Calculated properties

Within DFT (r2SCAN), Ca2Sn2TeSeO12 (C2) is found to have a ΔE_mix vs. P312 CaSnTeO6 and P312 CaSnSeO6 of 1.904 meV per atom.